r²SCAN + SOC run on AgF6InZn (P-31c), free carriers (electrons) finished: thermopower at 300 K for a doping level of 1e+18 cm⁻³ = -403 μV/K, thermopower at 300 K for a doping level of 1e+19 cm⁻³ = -210 μV/K, thermopower at 300 K for a doping level of 1e+20 cm⁻³ = -66 μV/K
HSE06 + SOC run on CrN3Sr3 (P6_3/m), hole carriers finished: thermopower at 300 K for a doping level of 1e+18 cm⁻³ = -6 μV/K, thermopower at 300 K for a doping level of 1e+19 cm⁻³ = -6 μV/K, thermopower at 300 K for a doping level of 1e+20 cm⁻³ = -7 μV/K, thermopower at 300 K for a doping level of 1e+21 cm⁻³ = 1 μV/K
r²SCAN + SOC run on Na2C6O4Br2·4H2O (P-1), hole carriers finished: thermopower at 300 K for a doping level of 1e+18 cm⁻³ = 692 μV/K, thermopower at 300 K for a doping level of 1e+19 cm⁻³ = 494 μV/K, thermopower at 300 K for a doping level of 1e+20 cm⁻³ = 294 μV/K, thermopower at 300 K for a doping level of 1e+21 cm⁻³ = 80 μV/K
HSE06 + SOC run on CaGaLiN2 (P2_1/c), hole carriers finished: thermopower at 300 K for a doping level of 1e+18 cm⁻³ = 596 μV/K, thermopower at 300 K for a doping level of 1e+19 cm⁻³ = 400 μV/K, thermopower at 300 K for a doping level of 1e+20 cm⁻³ = 218 μV/K, thermopower at 300 K for a doping level of 1e+21 cm⁻³ = 77 μV/K